Computed values

monoclinic HfO2 [P21/c], Ti on Hf's site next to interstitial F, charge -2, spin 1/2, about C1 symmetry, nucleus: O with 1 Ti at 1.99 Å and 2 Hf at 2.01 to 2.02 Å, 1.99 Å from the atom with the most spin by hybrid DFT (HSE06) -> isotropic ¹⁷O hyperfine coupling a 4.83 MHz, axial ¹⁷O hyperfine coupling b (A∥ = a + 2b) -2.14 MHz, quadrupole coupling eQVzz/h of ¹⁷O 1.80 MHz, field-gradient asymmetry η 0.56, net spin on the atom (in its Voronoi cell) 0.016 electrons, net s spin on the atom (in its PAW sphere) -0.001 electrons
monoclinic ZrO2 [P21/c], Mo on Zr's site, charge +1, spin 1/2, about C1 symmetry, nucleus: O with 1 Mo at 1.93 Å and 2 Zr at 2.15 to 2.24 Å, 1.93 Å from the atom with the most spin by r2SCAN on HSE06 geometries (remark: in a test radical the isotropic part was over 25% off the all-electron value) -> isotropic ¹⁷O hyperfine coupling a -2.04 MHz, axial ¹⁷O hyperfine coupling b (A∥ = a + 2b) -6.30 MHz
α-quartz SiO2, Zr–Zr complex (ZrSi–ZrSi), charge +1, spin 1/2, about C1 symmetry, nucleus: O with 2 Zr at 2.10 to 2.17 Å, with the most spin by hybrid DFT (HSE06) -> isotropic ¹⁷O hyperfine coupling a -39.8 MHz, axial ¹⁷O hyperfine coupling b (A∥ = a + 2b) -128 MHz, quadrupole coupling eQVzz/h of ¹⁷O -15.1 MHz, field-gradient asymmetry η 0.23, net spin on the atom (in its Voronoi cell) 0.892 electrons, net s spin on the atom (in its PAW sphere) 0.011 electrons
α-Al2O3 [R-3c], Y–Zr complex (YAl–ZrAl), charge -1, spin 1, about C1 symmetry, nucleus: O with 2 Al at 1.74 to 1.83 Å, 1 Zr at 2.10 Å and 1 Y at 2.21 Å, 2.1 Å from the atom with the most spin by r2SCAN on HSE06 geometries (remark: in a test radical the isotropic part was over 25% off the all-electron value) -> isotropic ¹⁷O hyperfine coupling a -0.68 MHz, axial ¹⁷O hyperfine coupling b (A∥ = a + 2b) 1.71 MHz
HfSiO4 [I41/amd], Fe incorporated on the Hf sublattice (FeHf), charge -1, spin 5/2, about D2d symmetry, nucleus: O with 1 Si at 1.62 Å, 1 Fe at 2.07 Å and 1 Hf at 2.23 Å, 2.07 Å from the atom with the most spin, mean of 4 alike by hybrid DFT (HSE06) -> isotropic ¹⁷O hyperfine coupling a -14.3 MHz, axial ¹⁷O hyperfine coupling b (A∥ = a + 2b) -2.24 MHz, net spin on the atom (in its Voronoi cell) 0.078 electrons, net s spin on the atom (in its PAW sphere) 0.009 electrons, net p spin on the atom (in its PAW sphere) 0.061 electrons
cubic Y2O3, Ge–vacancy complex (GeY–VY), charge -1, spin 1/2, on the Y site with 6 O at a mean 2.28 Å and the Y site with 6 O at a mean 2.28 Å, about C1 symmetry, nucleus: O with 1 Ge at 1.81 Å and 3 Y at 2.49 to 2.67 Å, 2.68 Å from the atom with the most spin by hybrid DFT (HSE06) (remark: this charge is never the stable one) -> isotropic ¹⁷O hyperfine coupling a -11.2 MHz, axial ¹⁷O hyperfine coupling b (A∥ = a + 2b) -10.6 MHz, quadrupole coupling eQVzz/h of ¹⁷O -6.51 MHz, field-gradient asymmetry η 0.11, net spin on the atom (in its Voronoi cell) 0.058 electrons, net s spin on the atom (in its PAW sphere) 0.002 electrons
monoclinic Ga2O3, Te incorporated on the O sublattice (TeO), charge +1, spin 1/2, on the O site with 3 Ga at a mean 1.91 Å, about Cs symmetry, nucleus: O with 3 Ga at 1.85 to 1.94 Å, 3.26 Å from the atom with the most spin, mean of 2 alike by PBEsol on HSE06 geometries (remark: this charge is never the stable one) -> isotropic ¹⁷O hyperfine coupling a -15.4 MHz, axial ¹⁷O hyperfine coupling b (A∥ = a + 2b) -4.62 MHz, quadrupole coupling eQVzz/h of ¹⁷O 6.63 MHz, net spin on the atom (in its Voronoi cell) 0.035 electrons
A-type La2O3, Ge–O complex (Ge_La–O_i), charge +2, spin 1/2, about C1 symmetry, nucleus: O with 1 Ge at 1.77 Å and 3 La at 2.64 to 2.65 Å, 2.71 Å from the atom with the most spin by r2SCAN on HSE06 geometries (remark: in a test radical the isotropic part was over 25% off the all-electron value) -> isotropic ¹⁷O hyperfine coupling a -4.55 MHz, axial ¹⁷O hyperfine coupling b (A∥ = a + 2b) -4.72 MHz
wurtzite ZnO [P63mc], Li on Zn's site next to S on O's site, charge 0, spin 1/2, about Cs symmetry, nucleus: O with 4 Zn at 1.95 to 1.99 Å, 3.29 Å from the atom with the most spin, mean of 2 alike by DD-PBE0 on HSE06 geometries (remark: this charge is never the stable one) -> isotropic ¹⁷O hyperfine coupling a -2.51 MHz, axial ¹⁷O hyperfine coupling b (A∥ = a + 2b) -4.19 MHz, quadrupole coupling eQVzz/h of ¹⁷O -0.81 MHz, net spin on the atom (in its Voronoi cell) 0.023 electrons
MgO [Fm-3m], N on O's site next to interstitial H, charge -1, spin 1/2, about Cs symmetry, nucleus: O with 1 H at 1.98 Å and 6 Mg at 2.05 to 2.19 Å, 1.98 Å from the atom with the most spin by r2SCAN on HSE06 geometries (remark: this charge is never the stable one; in a test radical the isotropic part was over 25% off the all-electron value) -> isotropic ¹⁷O hyperfine coupling a -73.4 MHz, axial ¹⁷O hyperfine coupling b (A∥ = a + 2b) -15.5 MHz
antiferrodistortive TiSrO3, Zn incorporated on the Ti sublattice (ZnTi), charge -1, spin 1/2, about C1 symmetry, nucleus: O with 1 Ti at 1.96 Å, 1 Zn at 2.15 Å and 3 Sr at 2.51 to 3.01 Å, with the most spin by hybrid DFT (HSE06) (remark: this charge is never the stable one; some of the distortion may be the host's own) -> isotropic ¹⁷O hyperfine coupling a -38.7 MHz, axial ¹⁷O hyperfine coupling b (A∥ = a + 2b) -82.3 MHz, quadrupole coupling eQVzz/h of ¹⁷O -10.0 MHz, field-gradient asymmetry η 0.20, net spin on the atom (in its Voronoi cell) 0.525 electrons, net s spin on the atom (in its PAW sphere) 0.009 electrons
rutile TiO2, Mn incorporated on the Ti sublattice (MnTi), charge -2, spin 5/2, about D2h symmetry, nucleus: O with 2 Ti at 1.85 to 1.88 Å and 1 Mn at 2.11 Å, 2.11 Å from the atom with the most spin, mean of 4 alike by PBEsol on HSE06 geometries -> isotropic ¹⁷O hyperfine coupling a -6.12 MHz, axial ¹⁷O hyperfine coupling b (A∥ = a + 2b) -0.69 MHz, quadrupole coupling eQVzz/h of ¹⁷O 1.10 MHz, net spin on the atom (in its Voronoi cell) 0.045 electrons